Calculated properties

parallel bilayer of H-WTe2 on GaS in AbbA CaC stacking, stacking order: bottom → top, anions: uppercase, in-plane lattices: strained to match
functional: r2SCAN+rVV10
remark: not checked against measurements
energy relative to AbbA BcB stacking: -11.5 meV per unit cell
vdW gap d_vdW (atomic plane to atomic plane): 3.370 Å
electrostatic potential of the top vacuum region relative to the bottom one: 12.7 mV
rigid-layer shear mode frequency: 15.5 cm⁻¹
rigid-layer LBM frequency: 26.1 cm⁻¹
interlayer electron transfer (bottom to top): -1.06 ×10¹² cm⁻²